Calculations on MnRh$_2$Ga$_4$ (P4/mmm, no. 123) with DFT-r2SCAN yield a net spin moment of 0.00 μ_B/atom.
With DFT-r2SCAN, we obtain for CmAsO$_3$ (P2$_1$/m, no. 11) a net magnetic moment of 0.00 μB per formula unit.
Calculations on CuZnTe2 (I-42d) with r2SCAN+rVV10 yield a Cu 3d PDOS per atom integrated over occupied states of 9.7, a barycentre of the filled part of the Cu 3d band referenced to the Fermi energy of -2.53 eV, a Zn 3d PDOS per atom integrated over occupied states of 10, a barycentre of the filled part of the Zn 3d band referenced to the Fermi energy of -6.95 eV, a Te 5s PDOS per atom integrated over occupied states of 1.9 and a barycentre of the filled part of the Te 5s band referenced to the Fermi energy of -11.24 eV.
With r2SCAN+rVV10, we obtain for TlAgIrBr$_6$ (P312, no. 149) a net spin moment of 0.10 μ_B/atom.